DFT results

Task: estimate the GGA-PBEsol result for InAu2Y (11-20) (space group P63/mmc) (9.4 Å film).
Answer: calculated band gap E_g 0.00 eV

Q: What does r²SCAN give for L12 Ir3Ti (3 1 1) (4.6 Å film)?
A: The calculated band gap E_g is 0.00 eV.

Q: What does rev-vdW-DF2 give for Hf2ZrSnSe8 (space group C2/m)?
A: The calculated band gap E_g is 0.00 eV.

Q: What does BEEF-vdW give for ordered BaAgAs0.5Sb0.5 (space group Amm2)?
A: The calculated band gap E_g is 0.00 eV.

Q: What does r²SCAN give for NiPt5Ge3 (space group Amm2)?
A: The calculated band gap E_g is 0.00 eV.

Task: estimate the HISS+SOC result for BiHgAs (11-20) (space group P3m1) (8.2 Å film).
Answer: calculated band gap E_g 0.90 eV

Q: What does HSE give for the (11-20) surface of BaIr2PdGa4 (space group R-3m) (6.4 Å film)?
A: The calculated band gap E_g is 0.00 eV.

Q: What does GGA-PBEsol give for EuPt2 (space group Fd-3m)?
A: The calculated band gap E_g is 0.00 eV.

Task: estimate the GW (G0W0@PBEsol) result for ordered Hf0.75Zr0.25SeH2 (space group R3m).
Answer: calculated band gap E_g 1.19 eV

Q: What does HSE give for CrTiLiKSe4 (space group P2/m) (remark: doubtful)?
A: The calculated band gap E_g is 1.46 eV.

Task: estimate the HSE result for KNO2 (space group P21/c).
Answer: calculated band gap E_g 4.62 eV

Task: estimate the BLYP result for CSi3 (space group Cmme).
Answer: calculated band gap E_g 0.00 eV

Task: estimate the HSE result for B2NP (1 0 0) (space group Pmn21) (4.3 Å film).
Answer: calculated band gap E_g 1.73 eV

Task: estimate the HSE result for CuIn2 (space group Fm-3m).
Answer: calculated band gap E_g 0.00 eV

Task: estimate the HSE result for the (001) surface of FeNi2 (space group Cmcm) (7.0 Å film).
Answer: calculated band gap E_g 0.00 eV

Q: What does MGGAC give for a 2D sheet of Zr3S5Te (space group P31m) (2 layers)?
A: The calculated band gap E_g is 1.32 eV.

Task: estimate the HLE17 result for KTlCl4 (space group I41/a).
Answer: calculated band gap E_g 2.94 eV

Q: What does HISS give for Y4N2S2Se (0 1 0) (space group C2/m) (3.8 Å film)?
A: The calculated band gap E_g is 3.50 eV.

Task: estimate the HSE result for SnPtMg (10-10) (space group P-62m) (4.3 Å film).
Answer: calculated band gap E_g 0.00 eV

Q: What does HSE12s give for SnCsF2Br (space group Cm)?
A: The calculated band gap E_g is 3.77 eV.

Q: What does HSE give for Ni4Rh (1 1 0) (space group I4/m) (7.9 Å film)?
A: The calculated band gap E_g is 0.00 eV.

Q: What does HSE give for Co3Hf2Ge (10-10) (space group P63/mmc) (4.3 Å film)?
A: The calculated band gap E_g is 0.00 eV.

Task: estimate the GGA-PBEsol result for Zn2In3MnS8 (space group R-3m).
Answer: calculated band gap E_g 0.00 eV

Q: What does HSE give for Ca6ZnAl (space group I4/mmm)?
A: The calculated band gap E_g is 0.00 eV.

Q: What does HSE give for a thin (110)-oriented layer of Nb2Hf3C3N2 (about 9 Å thick (on the ordered crystal's own axes))?
A: The calculated band gap E_g is 0.00 eV.

Q: What does DFT-LDA give for Sn4AgCo2 (10-11) (space group R-3m) (10.7 Å film)?
A: The calculated band gap E_g is 0.00 eV.

Task: estimate the sX-LDA result for CsSrBr3 (space group R-3).
Answer: calculated band gap E_g 5.14 eV

Task: estimate the GGA-PBEsol result for Ni7Pt3 (1 1 0) (space group Pmm2) (4.2 Å film).
Answer: calculated band gap E_g 0.00 eV

Task: estimate the r²SCAN result for the (100) surface of Zr6B2CS3 (space group C2/m) (7.5 Å film).
Answer: calculated band gap E_g 0.00 eV

Q: What does r2SCAN+D3(BJ) give for tetragonal NbYO4 (0 0 1) (13.6 Å film)?
A: The calculated band gap E_g is 4.18 eV.
In experiments on bulk NbYO4 (C2/c), the band gap is 4.1 eV.

Task: estimate the r2SCAN+rVV10 result for half-Heusler TiNiGe (space group F-43m).
Answer: calculated band gap E_g 0.75 eV

Task: estimate the HSE result for CuPd2Ca2 (1 0 0) (space group Fdd2) (7.2 Å film).
Answer: calculated band gap E_g 0.00 eV